First-principles data

We ran r²SCAN on GePbCSn (space group Pmm2) (remark: doubtful: it relaxed to a cell whose proportions differ from the given one's by over 8%) and found that its DOS near E_F (about ±0.2 eV) is 0.237 states/eV per atom and its ⟨v_F⟩ is 6.787 10⁵ m/s.
We ran RPBE on MnFePd₃Ni₃ intermetallic (space group Amm2) ((001) biaxial strain, ε = +1.5%) and found that its DOS near E_F (about ±0.2 eV) is 0.733 states/eV per atom, its near-E_F spin polarization is -53.67 %, its largest local magnetic moment (spin contribution) is 3.772 μ_B, its ΔE vs. the undeformed cell is 3.252 meV atom⁻¹ and its average in-plane normal stress (+ tensile, − compressive) is 2.577 GPa.